{"compound": "TiZn6", "space_group": "R-3m", "method": "SevenNet-0 (machine-learned potential)", "stiffness matrix element C44 [GPa]": 7.66, "Poisson's ratio (Voigt–Reuss–Hill average)": 0.395, "longitudinal wave speed c_L in a polycrystal [km/s]": 3.597, "v_t (polycrystal) [km/s]": 1.501, "Debye temperature (elastic) [K]": 202.4}
{"compound": "Hg4O8Sr3Zn", "space_group": "R-3m", "method": "r²SCAN+D3(BJ)", "m_e* [m0]": 0.58}
{"compound": "HgZn2SSe2", "space_group": "Imm2", "method": "Stillinger-Weber (force field)", "bulk modulus K [GPa]": 67}
{"compound": "In2Se5", "space_group": "I4/m", "method": "BLYP+D3", "harmonic mean of the directional hole effective masses [m0]": 0.697}
{"compound": "AuGa3Hf3(001) surface", "space_group": "C2/m", "system": "12.5 Å film", "method": "DFT (PBEsol)", "electronic DOS in a window of about ±0.2 eV centered on the Fermi energy [states/eV per atom]": 0.815}
{"compound": "BaInPd", "space_group": "P-62m", "method": "SevenNet-0 (machine-learned potential)", "remark": "without LO-TO splitting", "highest Γ-point phonon frequency [cm-1]": 108}
{"compound": "LuO4W(010) surface", "space_group": "P2/c", "system": "16.4 Å film", "method": "DFT (r2SCAN)", "workfunction [eV]": 3.56}
{"compound": "Nb2GaC", "space_group": "R-3m", "system": "In substituting for Ga, 1 in 7", "method": "DFT (r2SCAN)", "electronic DOS in a window of about ±0.4 eV centered on the Fermi energy [states/eV per atom]": 0.462}
{"compound": "BaLa2MgSr8", "space_group": "Imm2", "method": "DFT (r2SCAN)", "average volume per atom [Å3/atom]": 49.6}
{"compound": "WV2IrO8", "space_group": "Imm2", "system": "Mo substituting for V (site 2 of 2), 1 in 6", "method": "DFT (PBEsol)", "electronic DOS in a window of about ±0.4 eV centered on the Fermi energy [states/eV per atom]": 0.352, "spin polarization near the Fermi level [%]": 57.15, "net μ_spin per cell [μB]": 6.376, "largest local magnetic moment (spin contribution) [μB]": 1.022}
{"compound": "Ga10La2Pd(101) surface", "space_group": "I4/mmm", "system": "4.3 Å film", "method": "hybrid DFT (HSE06)", "workfunction [eV]": 3.97}
{"compound": "NaN3", "space_group": "R-3m", "system": "(10-10) surface, 10.5 Å film", "method": "DFT-LDA", "remark": "doubtful: it includes the strain energy of another functional's geometry", "specific surface energy [J m⁻²]": 0.52}
{"compound": "Ta3Nb2TiC6", "space_group": "P-1", "system": "B substituting for C (next to 2 Nb, 3 Ta and 1 Ti), 1 in 12", "method": "HISS", "electronic DOS in a window of about ±0.4 eV centered on the Fermi energy [states/eV per atom]": 0.259}
{"compound": "Zr2FeAl3", "space_group": "R-3m", "method": "DFT (r2SCAN)", "electronic DOS in a window of about ±0.4 eV centered on the Fermi energy [states/eV per atom]": 0.711, "spin polarization near the Fermi level [%]": 6.89, "largest local magnetic moment (spin contribution) [μB]": 2.636}
{"compound": "LaIrZn", "space_group": "Imma", "method": "BEEF-vdW", "average volume per atom [Å3/atom]": 19.9}
{"compound": "PbSn3Te4", "space_group": "Cmmm", "method": "SG4", "average volume per atom [Å3/atom]": 31.2}
{"compound": "C3NNb6", "space_group": "R3", "system": "neutral carbon-on-nitrogen antisite, 40-atom cell", "method": "vdW-DF-cx", "electronic DOS in a window of about ±0.4 eV centered on the Fermi energy [states/eV per atom]": 0.449}
{"compound": "AgPd5(010) surface", "space_group": "Cmmm", "system": "5.9 Å film", "method": "DFT (PBEsol)", "remark": "doubtful", "electronic DOS in a window of about ±0.2 eV centered on the Fermi energy [states/eV per atom]": 1.569}
{"compound": "Cl5Fr2OW(100) surface", "space_group": "I4mm", "system": "10.7 Å film", "method": "hybrid DFT (HSE06)", "workfunction [eV]": 4.64}
{"compound": "HfAuAg", "space_group": "P4/mmm", "method": "DFT (r2SCAN)", "average volume per atom [Å3/atom]": 18.3}
{"compound": "Mg3Zn3S4Se2", "space_group": "P3m1", "method": "HSE12", "calculated largest spacing between adjacent energy levels near the Fermi level [eV]": 3.440, "calculated HOMO-LUMO energy gap ΔE_HL [eV]": 3.440}
{"compound": "Pb5S4Se4Sn3", "space_group": "Pmm2", "system": "indium-for-tin substitution (site 3 of 3), 1 in 6", "method": "r²SCAN+rVV10+SOC", "remark": "doubtful: it includes the strain energy of another functional's geometry", "ΔE_sub [eV]": -0.03}
{"compound": "Pt2Se5TeZr", "space_group": "Cm", "system": "two-dimensional (2D) nanosheet, 1 layer", "method": "optB88-vdW", "harmonic mean of the directional hole effective masses [m0]": 0.643}
{"compound": "Cr2Pd9Sb", "space_group": "P4/mmm", "method": "DFT (PBEsol)", "electronic DOS in a window of about ±0.4 eV centered on the Fermi energy [states/eV per atom]": 0.968, "spin polarization near the Fermi level [%]": 48.57, "largest local magnetic moment (spin contribution) [μB]": 2.917}